When BiMgCaH in P4/nmm, tetragonal is calculated with PET-OMAD-S (machine-learned potential) (remark: without LO-TO splitting), the highest phonon wavenumber at q = 0 (without LO–TO splitting) is 763 cm-1.
When Cu₅Ge in C2/m, monoclinic is calculated with PET-OMat-S (machine-learned potential) (remark: without LO-TO splitting), the highest phonon wavenumber at q = 0 (without LO–TO splitting) is 218 cm-1.
We ran PET-OMat-S (machine-learned potential) on Bi₂Co₂VTi in P4̄m2, tetragonal (remark: without LO-TO splitting) and found that its highest phonon wavenumber at q = 0 (without LO–TO splitting) is 241 cm-1.
When L12 Al₃Ti in Pm3̄m, cubic (+0.5% [110] uniaxial strain) is calculated with DFT (LDA) (remark: without LO-TO splitting), the highest phonon wavenumber at q = 0 (without LO–TO splitting) is 357 cm-1.
When Ga₄PAsSb₂ in P3m1, trigonal is calculated with PET-OMat-S (machine-learned potential) (remark: without LO-TO splitting), the highest phonon wavenumber at q = 0 (without LO–TO splitting) is 326 cm-1.
When Ga₂AuZr in P4/mmm, tetragonal (at 1.5 GPa) is calculated with DFT-PBEsol (remark: without LO-TO splitting), the highest phonon wavenumber at q = 0 (without LO–TO splitting) is 231 cm-1.
When BiSeCl in P3m1, trigonal is calculated with rVV10 (remark: without LO-TO splitting), the highest phonon wavenumber at q = 0 (without LO–TO splitting) is 182 cm-1.
When Ga₂CaP₂O₇ in R32, rhombohedral is calculated with DFT-r2SCAN (remark: without LO-TO splitting), the highest phonon wavenumber at q = 0 (without LO–TO splitting) is 1018 cm-1.
We ran DFT-PBEsol on SnCdLi₂S₄ in I4̄2m, tetragonal (-3% equibiaxial strain in (001)) (remark: without LO-TO splitting) and found that its highest phonon wavenumber at q = 0 (without LO–TO splitting) is 383 cm-1.
We ran DFT-PBEsol on RbCN in Pmmn, orthorhombic (remark: without LO-TO splitting) and found that its highest phonon wavenumber at q = 0 (without LO–TO splitting) is 2092 cm-1.
We ran DFT-r2SCAN on CaCuPtSi2 in I-4m2 (-1.2% biaxial strain in the (001) plane) (remark: without LO-TO splitting) and found that its highest phonon wavenumber at q = 0 (without LO–TO splitting) is 401 cm-1.
We ran PET-MAD-S 1.6 (machine-learned potential) on Cu3Au-type SnPt₃ (remark: without LO-TO splitting) and found that its highest phonon wavenumber at q = 0 (without LO–TO splitting) is 164 cm-1.
We ran DFT-HSE06 on ZnCuZr₄ in P4/mmm, tetragonal (lattice fixed to that of Ti₄CuZn) (remark: without LO-TO splitting) and found that its highest phonon wavenumber at q = 0 (without LO–TO splitting) is 273 cm-1.
We ran DFT-PBEsol on ZrHf₃O in Pm3̄m, cubic (remark: without LO-TO splitting) and found that its highest phonon wavenumber at q = 0 (without LO–TO splitting) is 459 cm-1.
When ordered GaP₀.₆As₀.₄ in I4̄m2, tetragonal is calculated with PET-OMAD-S (machine-learned potential) (remark: without LO-TO splitting), the highest phonon wavenumber at q = 0 (without LO–TO splitting) is 363 cm-1.
We ran HISS on CuAgF₆ in P312, trigonal (remark: without LO-TO splitting) and found that its highest phonon wavenumber at q = 0 (without LO–TO splitting) is 577 cm-1.